r2SCAN+rVV10 run on Fm-3m KCl(100) on C2/m SrBi2O4(100) finished: W_sep = 0.216 J/m2, shortest distance across the interface = 3.19 Å, interface dipole = -0.0565 eV
r2SCAN+rVV10 run on Immm V3B4(001) on P-6m2 NbN(10-10) finished: W_sep = 5.21 J/m2, shortest distance across the interface = 2.15 Å, work function difference (film minus the substrate) = -1.39 eV
r2SCAN+rVV10 run on PtO2 on TeO2 finished: E_bind = 17.2 meV Å⁻², interface spacing = 2.68 Å, interface dipole = 0.163 eV
r2SCAN+rVV10 run on film of GdFeO3-type SrRuO3(010) on B3 BeTe(100), fit 2 (remark: this method failed a lab check: work of separation) finished: W_sep = 2.30 J/m2
r2SCAN+rVV10 run on film of cubic AlP(110) on orthorhombic AlGaN2(100) [wurtzite (11-20)] finished: W_sep = 1.61 J/m2, shortest distance across the interface = 1.78 Å, interface dipole = 0.328 eV
GGA-PBEsol run on Ir3ZnGa2 (space group P4/mmm) finished: shear elastic modulus = 101 GPa, E = 267 GPa
r2SCAN+rVV10 run on film of orthorhombic AlGaN2(100) [wurtzite (11-20)] on TiO2(101) [I4_1/amd] finished: W_sep = 1.50 J/m2, shortest distance across the interface = 1.74 Å, interface dipole = 0.116 eV
r2SCAN+rVV10 with HSE06 band edges run on B1 MgO(100) on top of rhombohedral RbSmO2(0001) (remark: 4f levels left out) finished: hole barrier from the film into the substrate = -3.69 eV, electron barrier from the substrate into the film = -1.88 eV
r2SCAN+rVV10 with HSE06 band edges run on I-42d CuGaS2(110) on I-42d CuAlS2(110) finished: hole barrier from the film into the substrate = 0.313 eV, electron barrier from the substrate into the film = -0.639 eV
r2SCAN+rVV10 with HSE06 band edges run on cubic BaF2(111) on top of rhombohedral InSe(0001) finished: hole barrier from the film into the substrate = -3.21 eV, electron barrier from the substrate into the film = 4.50 eV
r2SCAN+rVV10 run on film of CsCl-type YAg(110) on B2 NdHg(110) finished: W_sep = 1.85 J/m2, shortest distance across the interface = 2.88 Å, work function difference (film minus the substrate) = -0.0360 eV
r²SCAN run on Lu2Zr4Ga3N3 (space group Cmcm) finished: volumetric mass density = 8.03 g/cc, decomposition energy (negative if stable) = 106 meV/atom, E_coh = 5.81 eV per atom, N(EF) = 0.29 per eV per atom
r2SCAN+rVV10 run on Fm-3m KCl(100) on I4/mmm Ca4As2O(001) finished: W_sep = 0.768 J/m2, shortest distance across the interface = 2.82 Å, interface dipole = -1.14 eV
r2SCAN+rVV10 run on P-6m2 TaN(10-10) on Fm-3m MgO(100) finished: shortest distance across the interface = 2.06 Å, interface dipole = 1.99 eV
r2SCAN+rVV10 run on film of hexagonal WSe2(0001) on hexagonal InGaO3(0001) finished: W_sep = 0.302 J/m2, shortest distance across the interface = 3.20 Å, interface dipole = -0.190 eV
r2SCAN+rVV10 run on Pm-3m TiIr3(100) on Fm-3m SrSe(100) finished: shortest distance across the interface = 2.69 Å, interface dipole = 2.52 eV
r2SCAN+rVV10 with HSE06 band edges run on CaCu5-type ThIr5(0001)/cubic Si(100) interface (remark: this method failed a lab check: a barrier's change between two metals on one substrate) finished: ΦBn = 0.650 eV, ΦBp = 0.465 eV
r2SCAN+rVV10 run on film of cubic PtAl(110) on B3 AlSb(110) (remark: this method failed a lab check: work of separation) finished: W_sep = 1.87 J/m2
r²SCAN run on ScTi3V4W4B8C4 (space group Pmm2) finished: magnetization M = 0.00 μ_B/atom
r2SCAN+rVV10 with HSE06 band edges run on tetragonal LaOF(100) on top of polar orthorhombic ZrO2(110) finished: hole barrier from the film into the substrate = -0.216 eV, electron barrier from the substrate into the film = 0.676 eV
HSE06 + SOC run on In0.375Ga0.625As0.8125Sb0.1875/Al0.3125Ga0.6875As0.5Sb0.5 heterojunction grown on InP(001) finished: electron barrier from the first layer into the second layer = 0.680 eV, hole barrier from the first layer into the second layer = -0.0338 eV, theoretical bandgap of the first layer = 0.505 eV, theoretical bandgap of the second layer = 1.15 eV
r2SCAN+rVV10 with HSE06 band edges run on I4/mmm SnF4(001) on Pm-3m CsPbBr3(110), fit 2 finished: hole barrier from the film into the substrate = -6.25 eV, electron barrier from the substrate into the film = -1.72 eV
r2SCAN+rVV10 run on film of TiSi2(010) [Cmcm] on hexagonal AlN(10-10) finished: shortest distance across the interface = 1.86 Å, interface dipole = 2.07 eV
r2SCAN+rVV10 run on film of cubic Laves phase NdMg2(110) on cubic BAs(110) finished: shortest distance across the interface = 2.44 Å, interface dipole = -1.58 eV